First-principles data

rev-vdW-DF2//r2SCAN+rVV10 predicts that the etch step *RuO2 + *F → RuO2F(g) (the Ru is an adatom, and takes F from the terrace) on Ru(10-10) whose terrace holds 9.8 F atoms per nm² (0.92 nm² cell) (remark: not checked against measurements; its electronic state is in doubt; r2SCAN+rVV10's magnetism here may be an artefact) has an Ea of 0.07 eV and an ETS − E_products(ads) of 0.05 eV. rev-vdW-DF2//r2SCAN+rVV10 gives the reaction O-H* + Si2Cl6 → O-Si(SiCl3)Cl2* + HCl (first ligand exchange; SiCl3 = trichlorosilyl) on hydroxylated MgO(111), with 13.1 bridging OH per nm² (0.91 nm² cell) (remark: r2SCAN+rVV10 missed its lab check on barriers) an activation energy measured from the first image of the path of 0.43 eV, an energy of the transition state with respect to the infinitely separated reactants of 0.09 eV, a ΔE‡_rev (from an intermediate) of 1.81 eV and an overall activation energy (maximum energy increase from any state to any later state, including desorption) of 0.58 eV. r2SCAN+rVV10 predicts that the etch step (*N)2(*NH)Si(NH2) + HF(g) → (*N)2SiF(NH2)···*NH2 (HF adding across the Si-N back bond (to *NH), with a neighbouring group of the surface as the proton's relay) on amorphous Si₃N₄ functionalized with NH₂ (4.3/nm²) and NH (4.3/nm²) (at the Si that starts bonded to N at 1.71, N at 1.71, N at 1.81 and N at 1.85 Å, 1.16 nm² cell) (remark: this method missed its lab check on barriers; a higher saddle may lie on the way; its edge-sharing tetrahedra may be unusually reactive; one patch of a glass that a learned potential made; one site of one small amorphous model; the saddle covers only a later part of the step; the surface is metastable, as it has a lower form) has a barrier height ΔE‡ above the adsorbed pre-reaction complex of 1.55 eV. HSE06-D3(BJ)//r2SCAN+rVV10 gives the reaction O-H* + SiH3(NiPr2) → O-SiH3* + HNiPr2 (first ligand exchange) on hydroxylated β-Ga₂O₃(010) facet with 5.8 terminal OH and 5.8 bridging OH per square nanometre (1.37 nm² cell) (remark: r2SCAN+rVV10 missed its lab check on barriers; other bonds change too) an intrinsic activation energy (adsorbed state to transition state) of 0.44 eV, an energy of the transition state with respect to the infinitely separated reactants of -0.38 eV, a transition-state energy relative to the adsorbed products of 0.86 eV and an overall activation energy (maximum energy increase from any state to any later state, including desorption) of 0.53 eV. r2SCAN+rVV10 predicts that the reaction O-H* + O-In(OH)2* → (O)2In(OH)* + H2O (condensation; following O-H* + InMe3 → O-InMe2* + CH4 and then O-InMe2* + H2O → O-InMe(OH)* + CH4 and then O-InMe(OH)* + H2O → O-In(OH)2* + CH4; the grafted In is bonded to one O and two OH of the surface) on α-Al₂O₃(0001) bearing 15.3 bridging OH per nm² (hydroxylated) (1.37 nm² cell) (remark: not checked against measurements) has an Ea of 0.75 eV, a transition-state energy relative to the adsorbed products of 0.11 eV and an overall activation energy (maximum energy increase from any state to any later state, including desorption) of 1.43 eV. HSE06-D3(BJ)//r2SCAN+rVV10 with a ωB97M-V cluster correction predicts that the reaction O-H* + SnMe4 → O-SnMe3* + CH4 (first ligand exchange) on α-cristobalite SiO2(101) with 4.9 single silanols per nm² (1.63 nm² cell) (remark: r2SCAN+rVV10 missed its lab check on barriers) has an intrinsic activation energy (adsorbed state to transition state) of 1.32 eV, an energy of the transition state with respect to the infinitely separated reactants of 0.77 eV, a transition-state energy relative to the adsorbed products of 2.26 eV and an overall activation energy (maximum energy increase from any state to any later state, including desorption) of 1.32 eV. ωB97M-V//r2SCAN+rVV10 gives the reaction O-ZnEt* + H2O → O-Zn(OH)* + C2H6 (co-reactant's ligand exchange; following O-H* + ZnEt2 → O-ZnEt* + C2H6; the grafted Zn is bonded to one O and one OH of the surface) on hydroxylated monoclinic HfO2(-111), with 2.3 terminal OH and 2.3 bridging OH per nm² (1.31 nm² cell) (remark: r2SCAN+rVV10 missed its lab check on barriers; a higher saddle may lie on the way) a ΔE‡ (from the adsorbed state) of 1.18 eV, a TS energy vs. separated reactants of -0.16 eV and a barrier for the back reaction of the adsorbed products of 1.39 eV. r2SCAN+rVV10 predicts that the ligand transfer O* + SF4 → O-SF3* + F*, which hands F to a top Ni atom (originally bonded to 5 O) on adsorbate-free NiO(100) (1.38 nm² cell) (remark: not checked against measurements; a lower path may exist) has a barrier height measured from the adsorbed state of 0.55 eV, an ETS relative to the separated reactants of -0.62 eV, a reverse barrier of 0.21 eV and an overall activation barrier (maximum energy increase from any state to a subsequent one) of 0.55 eV. r2SCAN+rVV10 gives the reaction PH3(g) + Cl* → PH2* + HCl(g) (exchange with a surface group; the molecule's H atom bonds to the surface group's Cl atom, and the rest of the molecule stays on the surface) at a surface Ga atom on otherwise unpassivated GaSb(110) surface (a neighbouring Sb bears H, 1.58 nm² cell) (remark: not checked against measurements; the saddle may be that of another motion) a ΔE‡ (from the adsorbed state) of 1.19 eV, a TS energy vs. separated reactants of 0.21 eV, a barrier for the back reaction of the adsorbed products of 0.03 eV and an overall activation energy, largest rise from any state to a later one, with desorption included of 1.73 eV. rev-vdW-DF2//r2SCAN+rVV10 predicts that the etch step I2(g) → I (on a further Si) + I (on a further Si), with the surface's Si-Si parted, and Si-H formed (the first reaction of I2 near the Si-Si back bond of (*Si)(*SiH)2SiI) on Si(110):H (1 H per top Si) (1.25 nm² cell) (remark: r2SCAN+rVV10 missed its lab check on barriers; a lower path may exist; another bond may react more easily) has a barrier height ΔE‡ above the adsorbed pre-reaction complex of 1.31 eV, an ETS (relative to separated reactants) of 0.81 eV and a reverse barrier of 0.13 eV. ωB97M-V//r2SCAN+rVV10 predicts that the ligand transfer F* + TiCl4 → Cl* + TiFCl3, which hands Cl to a top Y atom (originally bonded to 8 F) on YF3(010) (1.66 nm² cell) (remark: r2SCAN+rVV10 missed its lab check on barriers; a higher saddle may lie on the way; a lower path may exist; the saddle may be that of another motion) has a barrier height measured from the adsorbed state of 0.65 eV, an ETS relative to the separated reactants of -0.41 eV and an ETS − E_products(ads) of 0.83 eV. HSE06-D3(BJ)//r2SCAN+rVV10 with a ωB97M-V cluster correction predicts that the reaction SnH2* → Sn* + H2(g) (elimination from an adsorbed fragment; the group's H leaves with one of its own H atoms) bridging neighbouring atoms of two dimers in one row (Ge and Ge) on hydrogen-passivated (2×1) reconstruction of the germanium (001) surface, outside the reaction site (2.56 nm² cell) (remark: not checked against measurements) has an Ea of 1.85 eV and a barrier for the back reaction of the adsorbed products of 1.45 eV. r2SCAN+rVV10 predicts that the reaction S-S + H2 → S-H + H-S of one molecule with one S-S bond in amorphous GeS2 (at one 2.05 Å bond picked for a low transition state and as typical, with the attacked S bonded to 1 S and 1 Ge, and the leaving S to 1 S and 1 Ge at an angle of 100° to the bond) (remark: barely checked against measurements; a learned potential made the glass; other bonds change too; probably about 0.2 eV too low, to judge by coupled cluster on molecules) has an activation barrier ΔE‡ referenced to the molecule's most stable precursor state at the bond of 1.95 eV. r2SCAN on r2SCAN+rVV10 geometries gives the reaction La-O + NH3 → La-NH2 + H-O of one molecule with one La-O bond in La₂Hf₂O₇ glass (at one 2.41 Å bond picked for a low transition state and for a low product, with the attacked La bonded to 6 O, and the leaving O to 1 Hf and 2 La at angles of 86° and 117° to the bond) (remark: barely checked against measurements; a learned potential made the glass; other bonds change too; probably about 0.2 eV too low, to judge by coupled cluster on molecules; the search is unsure in glasses with a metal; next to no barrier is left with zero-point energy) an activation barrier ΔE‡ referenced to the molecule's most stable precursor state at the bond of 0.14 eV. HSE06-D3(BJ)//r2SCAN+rVV10 predicts that the ligand transfer F* + GeCl4 → Cl* + GeFCl3, which hands Cl to a top La atom (originally bonded to 9 F) on (0001) LaF₃ (1.33 nm² cell) (remark: r2SCAN+rVV10 missed its lab check on barriers; other bonds change too; the saddle may be that of another motion) has an ETS − EIS of 0.54 eV, an ETS relative to the separated reactants of -0.23 eV, a backward barrier from an intermediate of 0.87 eV and an overall energy barrier, desorption included (largest energy rise from any state to any later state) of 0.97 eV. RPBE//r2SCAN+rVV10 gives the reaction AlMe2* → AlMe* + Me* (further dissociation; following AlMe3 → AlMe2* + Me*; the grafted Al is bonded to two O of the surface) on bare anatase TiO₂ (101) slab (1.16 nm² cell) (remark: not checked against measurements) an Ea of 0.83 eV and a reverse barrier of 0.14 eV.